First-principles data

Ba2Ag4Se5 in C2/m was studied in r2SCAN+rVV10, where its calculated density equals 6.56 g/cc, its formation energy ΔEcp relative to the most competing phases equals -12 meV per atom and its cohesive energy Ec equals 3.76 eV per atom.
Sr2PdHO2 in Immm, #71 was studied in r2SCAN+rVV10, where its bulk modulus equals 101 GPa.
a (101)-oriented Hf3BN2 surface in Immm, #71 (sites: 2) was studied in RPA, on RPBE's structures, where its RPA adsorption energy of CO equals -1.94 eV.
Within r2SCAN, a (001)-oriented Ta5C3N3 surface in Cmcm, #63 is found to have a surface energy γ of 1.18 J/m^2.
a (10-11)-oriented Ta4AlC3 MAX phase surface was studied in r2SCAN, where its surface energy γ equals 2.47 J/m^2.
OsRh2Pt in I4/mmm, #139 was studied in r2SCAN, where its cell volume per atom equals 14.1 Å^3/atom.
Within r2SCAN+rVV10, HgSnAs2 in P-4m2, #115 is found to have a shear modulus G of 22 GPa and an elastic modulus (E) of 60 GPa.
Rh7AsP3 in I4/mmm was studied in r2SCAN, where its heat of formation equals -0.75 eV per atom.
Within r2SCAN, Ta8W7Au6 in I4/mmm is found to have a calculated density of 18.34 g/cc, a formation energy ΔEcp relative to the most competing phases of 21 meV per atom, a cohesive energy Ec of 6.76 eV per atom and an electronic DOS g(EF) of 0.39 per eV per atom.
Within r2SCAN, Li8ZnBe7O12 in P1, #1 is found to have a heat of formation of -2.42 eV per atom.
Within r2SCAN+rVV10, a (10-10)-oriented Rb2Na surface in P63/mmc, #194 is found to have a work function Φ of 2.18 eV.
Li5AuO4 in C2/m was studied in PBE0, where its computed energy band gap equals 4.77 eV.